Calculated properties

cubic MgO (Fm-3m), primary knock-on oxygen atom, single 67.5 eV recoil event, 6 Mg nearest neighbours, 184-atom supercell at 0 K, initial velocity ~3° from [111] and 53° from the vector to one of those neighbours, aimed to miss the Mg atom 3.6 Å ahead by 0.2 Å / HSE06 on r2SCAN geometries (remark: not checked against measurements) / stored energy of the relaxed damage: 9.68 eV
HfO2, primary knock-on oxygen atom, monoclinic baddeleyite structure, axes a < b < c, β = 99°, bonded to 4 Hf, 192-atom cell at 0 K, kicked about 3° off the line of one of its bonds, towards that neighbour, 3° from pointing at a bonded neighbour, 53° from the c axis, on a line that passes 0.1 Å from the Hf atom 2.1 Å ahead, one trajectory after a recoil of 35.7 eV / r²SCAN (remark: not checked against measurements) / stored energy of the relaxed damage: 4.92 eV
WS2, primary knock-on sulfur atom, 2H polytype, bonded to 3 W, 150-atom cell at 0 K, at r2SCAN+rVV10's lattice, kicked about 3° off the line of one of its bonds, away from that neighbour, 98° from pointing at a bonded neighbour, 133° from the c axis, on a line that passes 0.3 Å from the S atom 4.8 Å ahead, one trajectory after a recoil of 9.95 eV / RPBE on r2SCAN geometries (remark: not checked against measurements) / stored energy of the relaxed damage: 6.39 eV
SiC (P63mc), recoiling Si atom, 4H polytype, on one of the polytype's inequivalent sites, bonded to 4 C, 192-atom cell at 0 K, kicked along [0.71 0.07 -0.78 1], 22° from pointing at a bonded neighbour, on a line that passes 0.7 Å from the C atom 1.8 Å ahead, one trajectory after a recoil of 67.5 eV / r²SCAN (remark: not checked against measurements; run without spin, though a magnetic state lies lower) / stored energy of the relaxed damage: 24.60 eV